Simulation summary

When HF-mediated Si–O bond hydrolysis in SiF<sub>3</sub>–OSi(OH)<sub>3</sub> (SiO<sub>2</sub> cluster model) in water (associative pathway, 3 additional explicit waters, etchant concentration 1 mol/L) is calculated with LC-ωPBE-D3(BJ)/SMD//B3LYP-D4 (remark: this method missed its lab check), the ΔG of the reactant complex vs. separated reactants (25 °C) is 23.4 kJ/mol, the G(TS1) − G(separated reactants) for Si–O bond formation with H transfer at 25 °C is 30.6 kJ/mol, the Gibbs free energy at 25 °C of adduct intermediate Int1 referenced to the infinitely separated reactants is 18.3 kJ/mol, the Gibbs free energy change from the separated reactants to the second intermediate, an adduct, at 25 °C is 12.3 kJ/mol, the G(INT3, adduct) − G(separated reactants) at 25 °C is 31.7 kJ/mol and the G(TS4) − G(separated reactants) for Si-O cleavage at 25 °C is 39.8 kJ/mol.

When the aqueous cleavage of the Si-O bond of Si(CH2Cl)(OH)2-OSiH3 (a cluster model of a low-k film or a silane's monolayer) by HF2⁻ (associative pathway, 3 additional explicit waters, etchant concentration 1 mol/L) is calculated with PBE0-D3(BJ)/SMD//B3LYP-D4 (remark: this method missed its lab check), the ΔG of the reactant complex vs. separated reactants (25 °C) is 9.2 kJ/mol, the G(TS1) − G(separated reactants) for Si–F bond formation with H transfer at 25 °C is 55.7 kJ/mol, the ΔG(INT) vs. separated reactants (adduct, 25 °C) is 37.8 kJ/mol, the Gibbs free energy ΔG at 25 °C of the second transition state, in which the Si–O bond breaks and H is transferred, referenced to infinitely separated reactants is 59.5 kJ/mol and the relative Gibbs energy of the post-reaction complex (25 °C, separated reactants as zero) is 15.2 kJ/mol.

We ran PBE0-D3(BJ)/SMD//B3LYP-D4 on the aqueous cleavage of the Sn-O bond of Sn(CH3)(OH)2-OSn(OH)2CH3 (a cluster model of a tin-oxo resist) by OH⁻ (3 additional explicit water molecules, 1 M etchant, hydrolysis) (remark: this method missed its lab check; includes the metal's uptake of water; the metal may hold too few waters; forms with a further bridge, which can be much lower, were left out) and found that its ΔG of the reactant complex vs. separated reactants (25 °C) is -45.2 kJ/mol and its relative Gibbs energy of the post-reaction complex (25 °C, separated reactants as zero) is -29.6 kJ/mol.

When the reaction SiH<sub>2</sub>(OH)-SiH<sub>3</sub> + H2O (Si-Si cleavage, aqueous, Si cluster model) (+3 explicit H2O, pure H2O, direct, no adduct) is calculated with ωB97M-V/SMD//B3LYP-D4 (remark: this method missed its lab check), the ΔG of the reactant complex vs. separated reactants (25 °C) is 14.7 kJ/mol, the G<sub>rel</sub> of TS1 (Si-O formation, Si-Si scission, H transfer, T = 25 °C, isolated reactants as zero) is 101.8 kJ/mol, the ΔG of the intermediate vs. separated reactants (bond broken, new group bound to the center, 25 °C) is 80.1 kJ/mol and the relative Gibbs energy of the post-reaction complex (25 °C, separated reactants as zero) is -94.7 kJ/mol.

We ran ωB97M-V/C-PCM//B3LYP-D4 on OH⁻ attack on Zn(OH)(H<sub>2</sub>O)<sub>2</sub>–OZn(OH)(H<sub>2</sub>O)<sub>2</sub> with Zn–O bond rupture in water (molecular model of indium, gallium, zinc or tin oxides such as IGZO or ITO) (3 additional explicit water molecules, 1 M etchant, hydrolysis) (remark: this method missed its lab check; includes the metal's uptake of water; the metal may hold too few waters; forms with a further bridge, which can be much lower, were left out) and found that its ΔG of the reactant complex vs. separated reactants (25 °C) is -51.0 kJ/mol, its Gibbs energy of the transition state relative to the separated reactants (Zn-O forms and Zn-O breaks, 25 °C) is -9.3 kJ/mol and its relative Gibbs energy of the post-reaction complex (25 °C, separated reactants as zero) is -37.5 kJ/mol.

When the aqueous oxidation of the Si-Si bond of SiH3-SiH3 (a cluster model of silicon) by H2O2 with F⁻ (3 further explicit waters, etchant at 1 mol/L, its parts already together, multistep oxidation) is calculated with r2SCAN-D4/SMD//B3LYP-D4 (remark: this method missed its lab check), the ΔG of the reactant complex vs. separated reactants (25 °C) is 24.5 kJ/mol, the Gibbs energy change at 25 °C on going from the separated reactants to transition state 1 (Si-O formation accompanied by 2 H transfers) is 61.5 kJ/mol, the ΔG(INT) vs. separated reactants (adduct, 25 °C) is 61.3 kJ/mol, the ΔG‡ of TS2 for Si–O formation with Si–Si cleavage, O–O cleavage and H transfer at 25 °C, measured from the separated reactants is 61.1 kJ/mol and the relative Gibbs energy of the post-reaction complex (25 °C, separated reactants as zero) is -471.5 kJ/mol.

We ran PBE0-D3(BJ)/SMD//B3LYP-D4 on the aqueous-phase Ge-H cleavage reaction between HF and the GeH(SiH<sub>3</sub>)(OH)-H cluster representing SiGe (associative pathway, 3 additional explicit waters, etchant concentration 1 mol/L) (remark: this method missed its lab check) and found that its ΔG of the reactant complex vs. separated reactants (25 °C) is 14.2 kJ/mol, its Gibbs energy change at 25 °C on going from the separated reactants to transition state 1 (Ge-F formation accompanied by 4 H transfers) is 61.9 kJ/mol, its ΔG(INT) vs. separated reactants (adduct, 25 °C) is 15.7 kJ/mol, its G(TS2) − G(separated reactants) for Ge–H cleavage with 4 H transfers at 25 °C is 118.5 kJ/mol and its relative Gibbs energy of the post-reaction complex (25 °C, separated reactants as zero) is -1.4 kJ/mol.

When H<sub>2</sub>O<sub>2</sub>-mediated Ge–O bond scission in the GeO<sub>2</sub> model cluster GeCl<sub>3</sub>-OGeH<sub>3</sub> in water without cleavage of the etchant's O–O bond (associative pathway, 3 additional explicit waters, etchant concentration 1 mol/L) is calculated with ωB97M-V/SMD//B3LYP-D4 (remark: this method missed its lab check), the ΔG of the reactant complex vs. separated reactants (25 °C) is 31.2 kJ/mol, the relative Gibbs energy of TS1 (Ge-O formation, 25 °C, separated reactants taken as zero) is 48.2 kJ/mol, the Gibbs free energy at 25 °C of adduct intermediate Int1 referenced to the infinitely separated reactants is 31.4 kJ/mol, the Gibbs free energy change from the isolated reactants to the second transition state (hydrogen transfer) at 25 °C is 49.1 kJ/mol, the Gibbs free energy change from the separated reactants to the second intermediate, an adduct, at 25 °C is 40.9 kJ/mol and the ΔG‡ for H transfer via TS3 measured from the separated reactants at 25 °C is 47.2 kJ/mol.

We ran PBE0-D3(BJ)/SMD//B3LYP-D4 on the aqueous cleavage of the Si-N bond of Si(NH2)3-N(SiH3)2 (a cluster model of silicon nitride) by H2O2 (keeping its O-O bond) (3 further explicit waters, etchant at 1 mol/L) (remark: this method missed its lab check) and found that its ΔG of the reactant complex vs. separated reactants (25 °C) is 4.1 kJ/mol and its relative Gibbs energy of the post-reaction complex (25 °C, separated reactants as zero) is -22.8 kJ/mol.

We ran ωB97M-V/SMD//B3LYP-D4 on Si–Cl bond scission via acid hydrolysis with H<sub>3</sub>O⁺(aq) in the post-halogen-etch silicon model cluster Si(SiH<sub>3</sub>)<sub>3</sub>–Cl (associative pathway, 3 additional explicit waters, etchant concentration 1 mol/L) (remark: this method missed its lab check; probably too high, as the hydronium must stay beside the bond) and found that its ΔG of the reactant complex vs. separated reactants (25 °C) is 32.4 kJ/mol, its ΔG(INT) vs. separated reactants (adduct, 25 °C) is 59.6 kJ/mol, its Gibbs free energy ΔG at 25 °C of the second transition state, in which the Si–Cl bond breaks and H is transferred, referenced to infinitely separated reactants is 78.2 kJ/mol and its relative Gibbs energy of the post-reaction complex (25 °C, separated reactants as zero) is 63.9 kJ/mol.

When the oxidative reaction of CH3C(O)OOH with the Si–Si linkage of the silicon model cluster SiH<sub>2</sub>(OH)–SiH<sub>2</sub>OH in aqueous medium (with 3 extra water molecules treated explicitly, 1 mol L⁻¹ etchant, oxidation via a multistep mechanism) is calculated with r2SCAN-D4/SMD//B3LYP-D4 (remark: this method missed its lab check), the ΔG of the reactant complex vs. separated reactants (25 °C) is 13.4 kJ/mol, the Gibbs energy change at 25 °C on going from the separated reactants to transition state 1 (Si-O formation accompanied by 2 H transfers) is 47.6 kJ/mol, the ΔG(INT) vs. separated reactants (adduct, 25 °C) is 47.9 kJ/mol, the G(TS2) − G(separated reactants) at 25 °C (TS2: Si–O formation, Si–Si and O–O cleavage) is 37.4 kJ/mol and the relative Gibbs energy of the post-reaction complex (25 °C, separated reactants as zero) is -553.2 kJ/mol.

When OH⁻-mediated Ge–Ge scission of Ge(GeH<sub>3</sub>)(SiH<sub>3</sub>)(OH)-GeH<sub>3</sub> (a cluster representing SiGe) in aqueous medium (associative pathway, 3 additional explicit waters, etchant concentration 1 mol/L) is calculated with PBE0-D3(BJ)/SMD//B3LYP-D4 (remark: this method missed its lab check), the ΔG of the reactant complex vs. separated reactants (25 °C) is 8.6 kJ/mol, the G(TS1) − G(separated reactants) for Ge–O bond formation with H transfer at 25 °C is 36.5 kJ/mol, the Gibbs free energy at 25 °C of adduct intermediate Int1 referenced to the infinitely separated reactants is 38.1 kJ/mol, the Gibbs energy change from the separated reactants to transition state 2 (Ge–Ge bond scission) at 25 °C is 72.7 kJ/mol, the Gibbs free energy change at 25 °C from the separated reactants to the second intermediate, with the bond broken and a new group bonded to the central atom is 60.7 kJ/mol and the ΔG‡ for H transfer via TS3 measured from the separated reactants at 25 °C is 81.6 kJ/mol.